Simulation summary

## La3Al4Sn2 in C2/m
r2SCAN results
nearest neighbours (Al–Al): 2.50 Å
nearest neighbours (Al–Sn): 2.66 Å
nearest neighbours (La–Al): 3.33 Å

## NaCu3ZrTe4 in P-43m, No. 215
r²SCAN+rVV10 results
nearest neighbours (Zr–Te): 2.67 Å
nearest neighbours (Cu–Te): 2.72 Å
nearest neighbours (Na–Te): 2.80 Å

## Cs3US4 in P2/c, No. 13
r²SCAN+rVV10 results
nearest neighbours (U–S): 2.56 Å
nearest neighbours (Cs–S): 3.29 Å

## Rb3LiPa2S6 in C2/m, No. 12
r²SCAN+rVV10 results
nearest neighbours (Pa–S): 2.75 Å
nearest neighbours (Li–S): 2.84 Å
nearest neighbours (Rb–S): 3.27 Å

## In in P4132, No. 213
r2SCAN results
nearest neighbours (In–In): 3.21 Å

## Nb6NiC4 in Cmcm
r2SCAN results
nearest neighbours (Nb–C): 2.13 Å
nearest neighbours (Nb–Ni): 2.47 Å

## BaPd2Sb2 in I4/mmm, No. 139
r²SCAN+rVV10 results
nearest neighbours (Pd–Sb): 2.70 Å
nearest neighbours (Ba–Sb): 3.53 Å

## LiPbInCl6 in P-31c, No. 163
r²SCAN+rVV10 results
nearest neighbours (In–Cl): 2.53 Å
nearest neighbours (Li–Cl): 2.54 Å
nearest neighbours (Pb–Cl): 2.89 Å

## EuMn4Al8 in I4/mmm, No. 139
r2SCAN results
nearest neighbours (Mn–Al): 2.59 Å
nearest neighbours (Eu–Al): 3.06 Å

## PtRhF6 in C2, No. 5
r2SCAN results
nearest neighbours (Rh–F): 1.94 Å
nearest neighbours (Pt–F): 1.99 Å

## Sr3Te4O11 in P-1, No. 2
r2SCAN results
nearest neighbours (Te–O): 1.85 Å
nearest neighbours (Sr–O): 2.44 Å

## MnFeSi in P-62m
r2SCAN results
nearest neighbours (Fe–Si): 2.30 Å
nearest neighbours (Mn–Si): 2.50 Å

## Nb2VIn in P4/mmm, No. 123
r2SCAN results
nearest neighbours (Nb–V): 2.72 Å
nearest neighbours (Nb–In): 2.98 Å

## TaNbSi in Fmmm, No. 69
r2SCAN results
nearest neighbours (Si–Si): 2.54 Å
nearest neighbours (Nb–Si): 2.64 Å
nearest neighbours (Ta–Si): 2.64 Å

## La2Cu3Ga4Al in P-4m2, No. 115
r2SCAN results
nearest neighbours (Cu–Ga): 2.45 Å
nearest neighbours (Ga–Al): 2.57 Å
nearest neighbours (La–Ga): 3.23 Å

## CaAcOsO6 in P312, No. 149
r2SCAN results
nearest neighbours (Os–O): 1.88 Å
nearest neighbours (Ca–O): 2.29 Å
nearest neighbours (Ac–O): 2.52 Å

## Sr3Mg7Ga4 in C2/m
r2SCAN results
nearest neighbours (Mg–Ga): 2.82 Å
nearest neighbours (Sr–Ga): 3.29 Å

## Ti8Bi2Te in C2/m, No. 12
r2SCAN results
nearest neighbours (Ti–Ti): 2.72 Å
nearest neighbours (Ti–Te): 2.78 Å
nearest neighbours (Ti–Bi): 2.87 Å

## C20H28MnNa2O26 in C2/m, No. 12
r²SCAN+U+rVV10 results
nearest neighbours (H–O): 0.97 Å
nearest neighbours (H–C): 1.08 Å
nearest neighbours (C–O): 1.22 Å
nearest neighbours (C–C): 1.39 Å
nearest neighbours (Mn–O): 2.12 Å
nearest neighbours (Na–O): 2.29 Å

## BaBiO3 in C2/m, No. 12
r2SCAN results
nearest neighbours (Bi–O): 2.06 Å
nearest neighbours (Ba–O): 2.60 Å

## CaNi3As2 in C2/m, No. 12
r2SCAN results
nearest neighbours (Ni–As): 2.28 Å
nearest neighbours (Ca–As): 2.91 Å

## C12H8Cl2CoN4S2 in P-1, No. 2
r²SCAN+rVV10 results
nearest neighbours (C–H): 1.08 Å
nearest neighbours (C–N): 1.17 Å
nearest neighbours (C–C): 1.38 Å
nearest neighbours (C–S): 1.62 Å
nearest neighbours (C–Cl): 1.72 Å
nearest neighbours (Co–N): 1.88 Å

## Na5AuO3 in C2/m, No. 12
r2SCAN results
nearest neighbours (Au–O): 2.01 Å
nearest neighbours (Na–O): 2.29 Å

## C8H9N3 in P21/c, No. 14
r²SCAN+rVV10 results
nearest neighbours (H–N): 1.01 Å
nearest neighbours (C–H): 1.08 Å
nearest neighbours (C–N): 1.32 Å

## TaNb2Mo in P4/mmm, No. 123
r2SCAN results
nearest neighbours (Nb–Mo): 2.79 Å
nearest neighbours (Ta–Nb): 2.86 Å

## La8AgAu2 in C2/m, No. 12
r2SCAN results
nearest neighbours (La–Au): 2.97 Å
nearest neighbours (La–Ag): 3.20 Å

## Ca4Ag3In in Pmm2, No. 25
r2SCAN results
nearest neighbours (Ag–Ag): 2.88 Å
nearest neighbours (Ag–In): 2.91 Å
nearest neighbours (Ca–Ag): 3.13 Å

## BaGa4Al3 in P4/mmm
r2SCAN results
nearest neighbours (Ga–Ga): 2.62 Å
nearest neighbours (Ga–Al): 2.66 Å
nearest neighbours (Ba–Ga): 3.49 Å

## C14H14O5 in P-1
r²SCAN+rVV10 results
nearest neighbours (C–H): 1.07 Å
nearest neighbours (C–O): 1.21 Å
nearest neighbours (C–C): 1.37 Å

## C20H20F6PS12 in P1, No. 1
r²SCAN+rVV10 results
nearest neighbours (C–H): 1.08 Å
nearest neighbours (C–C): 1.34 Å
nearest neighbours (P–F): 1.61 Å
nearest neighbours (C–S): 1.73 Å

## YScB12 in P4/mmm
r2SCAN results
nearest neighbours (B–B): 1.61 Å
nearest neighbours (Sc–B): 2.99 Å
nearest neighbours (Y–B): 3.00 Å

## Rb3Cr2NpSe6 in C2/m
r²SCAN+rVV10 results
nearest neighbours (Cr–Se): 2.62 Å
nearest neighbours (Np–Se): 2.88 Å
nearest neighbours (Rb–Se): 3.26 Å